Calculated properties

DFT-PBEsol run on CrFe3PtNi in Pm (remark: doubtful) finished: volume = 11.7 Å^3/atom
DFT-PBEsol run on FePt3Mg2 in P4/mmm finished: magnetization M = 0.60 Bohr magnetons per atom
DFT (r2SCAN) run on V2MnIr9 in P4/mmm (remark: not the ground state) finished: density of electronic states g(E) within roughly 0.4 eV on either side of the Fermi level = 0.640 states/eV per atom, spin polarisation of the electronic states near the Fermi level = 22.30 %, G_H = 206.9 GPa, E_Hill = 511.4 GPa, c11 = 524.2 GPa, c12 = 223.3 GPa
EAM (force field) run on PtCo5Al6 in Cmmm, at 8 GPa finished: volume = 12.6 Å^3/atom
PBEsol+DMFT run on ordered Sr0.5Ca0.5PdO3 in Amm2, -0.8% uniaxial strain along [010] finished: largest paramagnetic-state d-shell local moment at long times = 0.022 μ_B, max. d-shell μ_inst = 1.115 μ_B
PET-OMat-S (machine-learned potential) run on Ru4FeAl3 in P4/mmm, -0.75% uniaxial strain along [001] finished: volume = 13.3 Å^3/atom
GAM run on CrFe2ZnN in P4/mmm (remark: doubtful) finished: c44 = 52.06 GPa, ν_VRH = 0.242, isotropic aggregate V_P = 5.386 km/s, transverse wave speed c_T in a polycrystalline solid = 3.143 km/s, elastic Debye temperature θ_D = 452.7 K
hybrid DFT (HSE06) run on Cr3Ge in P6_3/mmc finished: density of electronic states g(E) within roughly 0.2 eV on either side of the Fermi level = 0.458 states/eV per atom